We ran ωB97M-V without VV10//ωB97X-D3(BJ) on gaseous Mo(CO)5(OH2) (name: aquapentacarbonylmolybdenum) (remark: not checked against measurements) and found that its mean static electronic polarizability ⟨α⟩ is 19.9 Å³.
We ran ωB97M-V without VV10//ωB97X-D3(BJ) on gaseous BH(AsH3) (name: (arsine)hydridoboron) (remark: not checked against measurements; a ground state's spin is unsure; a species has a lower, rearranged form) and found that its mean static electronic polarizability ⟨α⟩ is 8.86 Å³.
When gaseous InH2(NMe3) (name: dihydrido(trimethylamine)indium) is calculated with ωB97M-V without VV10//ωB97X-D3(BJ) (remark: not checked against measurements), the mean static electronic polarizability ⟨α⟩ is 14.9 Å³.
When gaseous MoH(CO)4 (name: tetracarbonylhydridomolybdenum) is calculated with ωB97M-V without VV10//ωB97X-D3(BJ) (remark: not checked against measurements), the mean static electronic polarizability ⟨α⟩ is 17.0 Å³.
We ran ωB97M-V without VV10//ωB97X-D3(BJ) on gaseous Sb2 (name: diantimony) (remark: not checked against measurements) and found that its mean static electronic polarizability ⟨α⟩ is 13.8 Å³.
When gaseous Fe(CO)2(NO) (name: dicarbonyl(nitrosyl)iron) is calculated with ωB97M-V without VV10//ωB97X-D3(BJ) (remark: not checked against measurements; spin-contaminated), the mean static electronic polarizability ⟨α⟩ is 12.5 Å³.
We ran ωB97M-V without VV10//ωB97X-D3(BJ) on gaseous CoF4 (name: cobalt tetrafluoride) (remark: not checked against measurements) and found that its mean static electronic polarizability ⟨α⟩ is 5.80 Å³.
When gaseous Al(PH3) (name: (phosphine)aluminium) is calculated with ωB97M-V without VV10//ωB97X-D3(BJ) (remark: not checked against measurements), the mean static electronic polarizability ⟨α⟩ is 15.3 Å³.
We ran ωB97M-V without VV10//ωB97X-D3(BJ) on gaseous Ta(iPr)Cl4 (name: tetrachloro(isopropyl)tantalum) (remark: not checked against measurements) and found that its mean static electronic polarizability ⟨α⟩ is 20.7 Å³.
We ran ωB97M-V without VV10//ωB97X-D3(BJ) on gaseous BMe(NEtMe) (name: (ethylmethylamido)(methyl)boron) (remark: not checked against measurements) and found that its mean static electronic polarizability ⟨α⟩ is 12.0 Å³.
When gaseous NbO(OMe)2 (name: dimethoxooxoniobium) is calculated with ωB97M-V without VV10//ωB97X-D3(BJ) (remark: not checked against measurements), the mean static electronic polarizability ⟨α⟩ is 12.4 Å³.
We ran ωB97M-V without VV10//ωB97X-D3(BJ) on gaseous HfF4(PH3) (name: tetrafluoro(phosphine)hafnium) (remark: not checked against measurements) and found that its mean static electronic polarizability ⟨α⟩ is 9.40 Å³.
We ran ωB97M-V without VV10//ωB97X-D3(BJ) on gaseous ReO3 (name: rhenium trioxide) (remark: not checked against measurements) and found that its mean static electronic polarizability ⟨α⟩ is 6.63 Å³.
When gaseous RuO2H2 (name: dihydridodioxoruthenium) is calculated with ωB97M-V without VV10//ωB97X-D3(BJ) (remark: not checked against measurements), the mean static electronic polarizability ⟨α⟩ is 6.53 Å³.
We ran ωB97M-V without VV10//ωB97X-D3(BJ) on gaseous WF5(NEtMe) (name: (ethylmethylamido)pentafluorotungsten) (remark: not checked against measurements) and found that its mean static electronic polarizability ⟨α⟩ is 14.3 Å³.
We ran ωB97M-V without VV10//ωB97X-D3(BJ) on gaseous LuH (name: lutetium monohydride) (remark: not checked against measurements) and found that its mean static electronic polarizability ⟨α⟩ is 14.8 Å³.
We ran ωB97M-V without VV10//ωB97X-D3(BJ) on gaseous W(N2) (name: (dinitrogen)tungsten) (remark: not checked against measurements; a ground state's spin is unsure) and found that its mean static electronic polarizability ⟨α⟩ is 13.6 Å³.
We ran ωB97M-V without VV10//ωB97X-D3(BJ) on gaseous Rh(NO) (name: nitrosylrhodium) (remark: not checked against measurements) and found that its mean static electronic polarizability ⟨α⟩ is 7.01 Å³.
We ran ωB97M-V without VV10//ωB97X-D3(BJ) on gaseous GeMeCl (name: chloro(methyl)germanium) (remark: not checked against measurements) and found that its mean static electronic polarizability ⟨α⟩ is 9.16 Å³.
When gaseous SnCl2(SMe2) (name: dichloro(dimethyl sulfide)tin) is calculated with ωB97M-V without VV10//ωB97X-D3(BJ) (remark: not checked against measurements), the mean static electronic polarizability ⟨α⟩ is 17.8 Å³.
When gaseous Zn(dmae)2 (name: bis(2-dimethylaminoethoxo)zinc) is calculated with ωB97M-V without VV10//ωB97X-D3(BJ) (remark: not checked against measurements), the mean static electronic polarizability ⟨α⟩ is 21.4 Å³.
When gaseous OsOF4 (name: tetrafluorooxoosmium) is calculated with ωB97M-V without VV10//ωB97X-D3(BJ) (remark: not checked against measurements), the mean static electronic polarizability ⟨α⟩ is 6.58 Å³.
When gaseous MgEt(NH2) (name: amido(ethyl)magnesium) is calculated with ωB97M-V without VV10//ωB97X-D3(BJ) (remark: not checked against measurements), the mean static electronic polarizability ⟨α⟩ is 9.43 Å³.
We ran ωB97M-V without VV10//ωB97X-D3(BJ) on gaseous PCl4 (name: phosphorus tetrachloride) (remark: not checked against measurements) and found that its mean static electronic polarizability ⟨α⟩ is 13.3 Å³.
We ran ωB97M-V without VV10//ωB97X-D3(BJ) on gaseous P(SiH3) (name: (silyl)phosphorus) (remark: not checked against measurements) and found that its mean static electronic polarizability ⟨α⟩ is 8.56 Å³.
We ran ωB97M-V without VV10//ωB97X-D3(BJ) on gaseous IrCp(py) (name: (cyclopentadienyl)(pyridine)iridium) (remark: not checked against measurements) and found that its mean static electronic polarizability ⟨α⟩ is 21.3 Å³.
When gaseous RuBr(CO)3 (name: bromotricarbonylruthenium) is calculated with ωB97M-V without VV10//ωB97X-D3(BJ) (remark: not checked against measurements), the mean static electronic polarizability ⟨α⟩ is 15.7 Å³.
When gaseous W(vinyl)Cl5 (name: pentachloro(vinyl)tungsten) is calculated with ωB97M-V without VV10//ωB97X-D3(BJ) (remark: not checked against measurements), the mean static electronic polarizability ⟨α⟩ is 23.0 Å³.
When gaseous Al(OiPr) (name: isopropoxoaluminium) is calculated with ωB97M-V without VV10//ωB97X-D3(BJ) (remark: not checked against measurements), the mean static electronic polarizability ⟨α⟩ is 12.2 Å³.
When gaseous GeMe3F (name: fluorotrimethylgermane) is calculated with ωB97M-V without VV10//ωB97X-D3(BJ) (remark: not checked against measurements), the mean static electronic polarizability ⟨α⟩ is 10.2 Å³.
We ran ωB97M-V without VV10//ωB97X-D3(BJ) on gaseous PbI2 (name: lead diiodide) (remark: not checked against measurements) and found that its mean static electronic polarizability ⟨α⟩ is 17.9 Å³.
We ran ωB97M-V without VV10//ωB97X-D3(BJ) on gaseous TeCl(NMe2) (name: chloro(dimethylamido)tellurium) (remark: not checked against measurements) and found that its mean static electronic polarizability ⟨α⟩ is 13.3 Å³.